First-principles data

[HSEsol] Mg2Y3Au3In (Cm), Ga substituting for Au (next to 2 In, 4 Mg and 3 Y), 1 in 9: DOS within ~0.4 eV of EF = 0.476 states/eV per atom